First-principles data

Within a hydrogen-like model (on r2SCAN's band mass), a Sr-on-Ga substitution in ordered Ga<sub>0.5</sub>Al<sub>0.5</sub>Sb [#160] (remark: a hydrogen-like estimate) is found to have an acceptor level position above E<sub>v</sub> of 0.03 eV and an ionisation energy of the defect's deepest level with respect to the closer band edge of 0.03 eV.
Within r2SCAN, against HSE06's band edges, a Ca-on-Al substitution in yttrium aluminum nitride (YAl<sub>7</sub>N<sub>8</sub>) [#8] is found to have an acceptor level position above E<sub>v</sub> of 0.97 eV, an ionisation energy of the defect's deepest level with respect to the closer band edge of 0.97 eV, a photon energy ħω_max at the maximum of the defect emission band of 2.84 eV and a classical capture barrier of 2.82 eV.
A Sb-on-Se substitution in rubidium erbium zinc selenide (RbErZnSe<sub>3</sub>) [#63] was studied in r2SCAN+rVV10, against HSE06's band edges (remark: 4f levels left out), where its acceptor level position above E<sub>v</sub> equals 1.07 eV and its ionisation energy of the defect's deepest level with respect to the closer band edge equals 1.07 eV.
A Bi-on-Te substitution in ordered Sn<sub>0.125</sub>Ge<sub>0.875</sub>Te [#160] was studied in a hydrogen-like model (on r2SCAN+rVV10's band mass) (remark: a hydrogen-like estimate), where its acceptor level position above E<sub>v</sub> equals 0.00 eV and its ionisation energy of the defect's deepest level with respect to the closer band edge equals 0.00 eV.
A Mg-on-Ga substitution in GaN (gallium nitride) was studied in a hydrogen-like model (on r2SCAN's band mass) (remark: a hydrogen-like estimate), where its acceptor level position above E<sub>v</sub> equals 0.14 eV and its ionisation energy of the defect's deepest level with respect to the closer band edge equals 0.14 eV.
Within r2SCAN, against HSE06's band edges, Cr on Ge's site in Be2SnGeP4 [I-4] is found to have an acceptor level position above E<sub>v</sub> of 0.99 eV and an ionisation energy of the defect's deepest level with respect to the closer band edge of 0.64 eV.
Interstitial P in CdIn4Sb4Se [R3m] was studied in a hydrogen-like model (on r2SCAN+rVV10's band mass) (remark: a hydrogen-like estimate), where its acceptor level position above E<sub>v</sub> equals 0.03 eV and its ionisation energy of the defect's deepest level with respect to the closer band edge equals 0.03 eV.
Within r2SCAN, against HSE06's band edges, a Ni-on-Pt substitution in pyrite platinum pernitride is found to have an acceptor level position above E<sub>v</sub> of 1.34 eV and an ionisation energy of the defect's deepest level with respect to the closer band edge of 1.11 eV.
Within r2SCAN, against HSE06's band edges, a Lu-on-Pd substitution in samarium magnesium palladium oxide (Sm<sub>2</sub>MgPdO<sub>6</sub>) [#14] (remark: 4f levels left out) is found to have an acceptor level position above E<sub>v</sub> of 0.85 eV and an ionisation energy of the defect's deepest level with respect to the closer band edge of 0.85 eV.
An In-on-Si substitution in Cu<sub>2</sub>ZnSiTe<sub>2</sub>S<sub>2</sub> [#5] was studied in a hydrogen-like model (on r2SCAN's band mass) (remark: a hydrogen-like estimate), where its acceptor level position above E<sub>v</sub> equals 0.08 eV and its ionisation energy of the defect's deepest level with respect to the closer band edge equals 0.08 eV.
An As-on-S substitution in orthorhombic germanium monosulfide [#62] was studied in r2SCAN+rVV10, against HSE06's band edges, where its acceptor level position above E<sub>v</sub> equals 0.07 eV and its ionisation energy of the defect's deepest level with respect to the closer band edge equals 0.07 eV.
Within r2SCAN, against HSE06's band edges, a Mg-on-Sc substitution in wolframite-type scandium tantalate is found to have an acceptor level position above E<sub>v</sub> of 1.03 eV, a classical capture barrier of 2.26 eV and a peak position of the acceptor luminescence band of 3.45 eV.
Within a hydrogen-like model (on r2SCAN+rVV10's band mass), the P_{Te} defect in HgBeTe2 [I-42d, no. 122] (remark: a hydrogen-like estimate) is found to have an acceptor level position above E<sub>v</sub> of 0.02 eV and an ionisation energy of the defect's deepest level with respect to the closer band edge of 0.02 eV.
Within r2SCAN+rVV10, against HSE06's band edges, an Ag-on-Cd substitution in ordered CdSe<sub>0.25</sub>S<sub>0.75</sub> [#31] is found to have an acceptor level position above E<sub>v</sub> of 0.83 eV and an ionisation energy of the defect's deepest level with respect to the closer band edge of 0.83 eV.
A Hf-on-W substitution in 2H-tungsten disulfide was studied in r2SCAN+rVV10, against HSE06's band edges, where its acceptor level position above E<sub>v</sub> equals 0.34 eV and its ionisation energy of the defect's deepest level with respect to the closer band edge equals 0.76 eV.
Na on Mg's site in Mg2TeSe [R3m] was studied in r2SCAN+rVV10, against HSE06's band edges, where its acceptor level position above E<sub>v</sub> equals 0.44 eV and its ionisation energy of the defect's deepest level with respect to the closer band edge equals 0.44 eV.
A S interstitial defect in Al<sub>2</sub>CO (aluminum monoxycarbide) [#166] was studied in r2SCAN, against HSE06's band edges, where its acceptor level position above E<sub>v</sub> equals 1.10 eV and its ionisation energy of the defect's deepest level with respect to the closer band edge equals 0.66 eV.
Within r2SCAN+rVV10, against HSE06's band edges, an As-on-Se substitution in ordered CdTe<sub>0.5</sub>Se<sub>0.5</sub> [#115] is found to have an acceptor level position above E<sub>v</sub> of 0.55 eV, an ionisation energy of the defect's deepest level with respect to the closer band edge of 0.55 eV, a photon energy ħω_max at the maximum of the defect emission band of 0.56 eV and a classical capture barrier of 0.32 eV.
Within r2SCAN, against HSE06's band edges, a Mg-on-Ga substitution in ZnInGaO<sub>4</sub> (indium gallium zinc oxide) [#160] is found to have an acceptor level position above E<sub>v</sub> of 0.84 eV, an ionisation energy of the defect's deepest level with respect to the closer band edge of 0.84 eV, a photon energy ħω_max at the maximum of the defect emission band of 1.50 eV and a classical capture barrier of 0.82 eV.
Within r2SCAN, against HSE06's band edges, a Zn-on-Al substitution in AlN (aluminum nitride) is found to have an acceptor level position above E<sub>v</sub> of 1.30 eV, an ionisation energy of the defect's deepest level with respect to the closer band edge of 1.30 eV, a photon energy ħω_max at the maximum of the defect emission band of 3.77 eV and a classical capture barrier of 6.72 eV.
A Zn-on-Al substitution in monocalcium aluminate-II was studied in r2SCAN, against HSE06's band edges, where its acceptor level position above E<sub>v</sub> equals 2.16 eV, its ionisation energy of the defect's deepest level with respect to the closer band edge equals 2.16 eV, its photon energy ħω_max at the maximum of the defect emission band equals 2.49 eV and its classical capture barrier equals 0.96 eV.
A Li-on-Mg substitution in CaIrO3-type magnesium metagermanate was studied in r2SCAN, against HSE06's band edges, where its acceptor level position above E<sub>v</sub> equals 1.34 eV and its ionisation energy of the defect's deepest level with respect to the closer band edge equals 1.34 eV.
Within a hydrogen-like model (on r2SCAN+rVV10's band mass), a P-on-Te substitution in ordered Mg<sub>0.25</sub>Cd<sub>0.75</sub>Te [#38] (remark: a hydrogen-like estimate) is found to have an acceptor level position above E<sub>v</sub> of 0.07 eV and an ionisation energy of the defect's deepest level with respect to the closer band edge of 0.07 eV.
Interstitial F in Ca3SbBO3 [P63/mmc] was studied in r2SCAN, against HSE06's band edges, where its acceptor level position above E<sub>v</sub> equals 0.96 eV and its ionisation energy of the defect's deepest level with respect to the closer band edge equals 0.96 eV.